r²SCAN+D4 gives chalcopyrite cadmium silicon arsenide in I-42d a calculated largest gap near EF of 1.166 eV and a calculated E_gap (HOMO-LUMO) of 1.166 eV. In experiments on it, the band gap is 1.55 eV (chalcopyrite, at Γ). mBEEF predicts that the (100) surface of Ba2InO4 in I4/mmm (10.5 Å film) has a WF of 4.83 eV. HSE06+D3 predicts that HfSn₂Se₆ in R-3 has a lattice parameter a of 6.587 Å, a lattice constant c of 19.24 Å, a calculated density of 6.131 g/cc, a mean NN distance of 2.692 Å and a mean interlayer spacing ⟨d⟩ of 6.413 Å. r²SCAN predicts that a (11-20) film of Pt2NiAg (about 8 Å thick) has a density of states within about 0.2 eV of the Fermi energy of 0.725 states/eV per atom, a spin polarisation near the Fermi level of -52.61 % and a max. atomic spin moment ms of 1.118 μ_B. B3LYP gives Al2TaNbO8 in Cm a calculated energy gap of 5.53 eV. r²SCAN predicts that Cu substituting for Cr (Cu_Cr) in C15 TiCr₂ (1 in 16) has a density of states within about 0.4 eV of the Fermi energy of 0.762 states/eV per atom. r²SCAN+SOC predicts that the (110) facet of MgAuIn in F-43m (4.5 Å film) has a surface formation energy of 0.87 J m⁻². r²SCAN gives a neutral Mo antisite on the Ni site (Mo_Ni) in MoNi₃ in Pm-3n (32-atom cell) an average outward relaxation of the first-neighbor shell around the defect of 0.034 Å and a displacement d_max of the most displaced host atom of 0.067 Å. r²SCAN predicts that a neutral Mo monovacancy (V_Mo) in Nb₃Mo₂ in I4/mmm (25-atom cell, Mo-rich) has a formation energy E_f of 3.02 eV. RS-DDH predicts that Au substituting for Ge (Au_Ge) in hafnium germanate in I4₁/a (1 in 4) has a calculated largest gap near EF of 2.716 eV, a calculated E_gap (HOMO-LUMO) of 2.716 eV, a net magnetic moment of the simulation cell (spin only) of 1 μ_B and a max. atomic spin moment ms of 0.380 μ_B. HSE06 gives S substituting for I in a sheet of CdI2 (1 in 24) an electron affinity χ of 5.78 eV. DD-RSH-CAM gives a neutral F monovacancy (V_F) (3-fold site) in CaAg₂GeF₈ in Cmmm (24-atom cell) a calculated largest gap near EF of 3.322 eV, a calculated E_gap (HOMO-LUMO) of 2.810 eV, a net magnetic moment of the simulation cell (spin only) of 1 μ_B and a max. atomic spin moment ms of 0.096 μ_B.